Computed values

NaTl2CrCl6 (space group P-3m1), (10-10) surface plane, t_film = 6.0 Å by r2SCAN+rVV10 → magnetic moment per atom 0.30 Bohr magnetons per atom
MnFe3Ni (space group I4mm), (110) surface plane, t_film = 3.9 Å by HSE → magnetic moment per atom 2.77 Bohr magnetons per atom
TiRuPtAl (space group P4mm) by GGA-PBEsol → wavenumber of the lowest-lying optical phonon at the Brillouin zone centre (negative if imaginary) 127.1 1/cm
Mn2CoSn (space group F-43m), substitutional iron impurity at the tin site (FeSn), dopant: Fe, 25% by GGA-PBEsol → electronic DOS in a window of about ±0.4 eV centered on the Fermi energy 0.752 states/eV per atom, spin polarisation in the vicinity of the Fermi level 44.72 %, net μ_spin per cell 16 Bohr magnetons, highest spin moment of any atom 3.325 Bohr magnetons